According to r²SCAN, Mg-for-Rh substitution at the Σ5 (310)[001] symmetric tilt grain boundary in RhAl of CsCl type (solute coverage of one atom per 0.84 nm²) (remark: not checked against measurements) has a segregation energy from a substitutional site in bulk RhAl (negative if bound) (most stable site) of -1.66 eV. According to RPBE, Mn substitution for Al at the coincidence-lattice interface between RhAl(110) and O-terminated α-quartz SiO2(0001) (interfacial solute density of one atom per 1.25 nm², 10:6 surface cells in coincidence at 0°, SiO2 side strained by 0.9% and -1.1%) (remark: not checked against measurements; an idealized interface, with no sites tried inside the SiO2; the partner has distorted) has a segregation energy from a substitutional site in bulk RhAl (negative if bound) (most stable site) of 0.40 eV.